Task: estimate the PBEsol on r²SCAN geometries result for Nb migration by the vacancy mechanism in Ti2CN (I41/amd) (an ordered alloy, on Ti's site, paired with a vacancy of Ti) (remark: the same calculation in r2SCAN missed its lab check).
Answer: activation energy of diffusion at a fixed vacancy concentration 4.60 eV

Q: What does r²SCAN+rVV10 give for initially bare Ge(100), with buckled dimers (p(2×2)), after adsorbing 1.6 I per nm² (1.28 nm² cell) (remark: this method missed its lab check on level shifts)?
A: The highest occupied level of the slab's upper half (relative to vacuum) is -5.37 eV and the lowest unoccupied level of the slab's upper half (relative to vacuum) is -4.87 eV.